crystal; symmetry; case; method; remark; result
w-aluminium nitride; -; P_N, charge state +1, 1 unpaired electron, free-carrier scattering neglected, defect concentration 1×10²⁰ cm⁻³, directionally averaged; r2SCAN + T-matrix and Boltzmann transport; "this method missed its lab check on dopants that give free carriers; the defect's scattering is probably a little low; leaves out scattering by the defect's spin or reorientation"; "lattice thermal conductivity at room temperature with a boundary scattering length of 20 nm 25.3 W/(m·K); lattice thermal conductivity at room temperature with a boundary scattering length of 100 nm 47.0 W/(m·K); lattice thermal conductivity at room temperature with a boundary scattering length of 1000 nm 70.7 W/(m·K)"
4H-carborundum; -; vacancy on the C sublattice, 4H structure, k site of the C sublattice, defect charge +2, phonon-carrier scattering excluded, isotropic average; PBEsol (partly with r2SCAN force constants) + T-matrix and Boltzmann transport; "the same calculation in r2SCAN missed its lab check on dopants that give free carriers; the defect's scattering is probably a little low; rough, as it's largely extrapolated to long waves; from a small supercell, whose images affect the defect strongly; a lower structure may have been missed; this charge state may not be the stable one"; κ_lat(300 K) at a defect concentration of 1×10²¹ cm⁻³ 68.4 W/(m·K)
alpha-aluminium oxide; R-3c, #167; Au_Al, defects of charge +2 at 1×10²⁰ cm⁻³, no scattering by free electrons or holes, mean over crystal directions; PBEsol (partly with r2SCAN force constants) + T-matrix and Boltzmann transport; "the same calculation in r2SCAN missed its lab check on dopants that give free carriers; the defect's scattering is probably a little low; may not be converged in the phonon mesh"; lattice thermal conductivity κL at room temperature including only the force-constant perturbation of the defect 32.5 W/(m·K)
elemental silicon-I; -; Sc_Si, defect charge +1, Sc in a relaxed off-site position, scattering by free carriers excluded; r2SCAN + T-matrix and Boltzmann transport; "this method missed its lab check on dopants that give free carriers; rough, as it's largely extrapolated to long waves; rough, as its electronic state depends on the k-points; rough, as an atom is too loosely held to be harmonic; sensitive to a small gap between the defect's levels"; κ_lat(300 K) at a defect concentration of 1×10²¹ cm⁻³ 17.7 W/(m·K)
ZnInGaO4 (IGZO); R3m, #160; Ti_Zn, orientationally averaged, ordered configuration, 1×10²⁰ cm⁻³ defects in the +2 charge state, without scattering by free carriers; HSE06 (partly with r2SCAN force constants) + T-matrix and Boltzmann transport; "the same calculation in r2SCAN missed its lab check on dopants that give free carriers; the real, disordered material conducts heat much less well"; lattice thermal conductivity at room temperature with defect scattering from the mass difference only 25.1 W/(m·K)
β-gallia; -; C_O, threefold (two tetrahedral Ga neighbors) O site, neutral, C relaxed off the site, 1e20 defects/cm³, axes b < c < a; PBEsol (partly with r2SCAN force constants) + T-matrix and Boltzmann transport; the same calculation in r2SCAN missed its lab check; "κph (∥ a, 300 K) 11.6 W/(m·K); b-axis lattice thermal conductivity κ_lat at room temperature 18.5 W/(m·K); κph (⊥ ab, T = 300 K) 15.0 W/(m·K)"
ZB indium(III) phosphide; -; Au_In, neutral defect with 2 unpaired electrons, concentration 1 × 10²⁰ cm⁻³; r2SCAN + T-matrix and Boltzmann transport; "this method missed its lab check; leaves out scattering by the defect's spin or reorientation; sensitive to a small gap between the defect's levels"; "lattice thermal conductivity at room temperature with defect scattering from the mass difference only 30.7 W/(m·K); lattice thermal conductivity κL at room temperature including only the force-constant perturbation of the defect 14.9 W/(m·K)"
β-trisilicon tetranitride; -; Li_Si, defects of charge -3 at 1×10²⁰ cm⁻³, no scattering by free electrons or holes, mean over crystal directions; HSE06 (partly with r2SCAN force constants) + T-matrix and Boltzmann transport; "the same calculation in r2SCAN missed its lab check on dopants that give free carriers; this method makes the pure crystal's conductivity far too high"; lattice thermal conductivity at room temperature with defect scattering from the mass difference only 175 W/(m·K)
diamond (carbon); -; Cl_C, q = +1, without phonon-carrier scattering; HSE06 (partly with r2SCAN force constants) + T-matrix and Boltzmann transport; "the same calculation in r2SCAN missed its lab check on dopants that give free carriers; rough, as it's largely extrapolated to long waves; from a small supercell, whose images affect the defect strongly"; κ_lat(300 K) at a defect concentration of 1×10²¹ cm⁻³ 171 W/(m·K)